First-principles data

Formula  Symmetry  Functional  Spectral extent of optical hyperbolicity [eV]  Average interband ε₂ between 800 and 2500 nm
In<sub>6</sub>Mg<sub>5</sub>Pd  Immm, no. 71  r²SCAN  0.00  41
Al<sub>2</sub>Mg<sub>7</sub>Zn<sub>2</sub>  C2/m, no. 12  r²SCAN  0.00  89
BaRhZn3  C2/m  r²SCAN  0.00  35
Ag<sub>2</sub>Ba<sub>3</sub>Sn<sub>9</sub>  Immm, no. 71  r²SCAN  0.00  33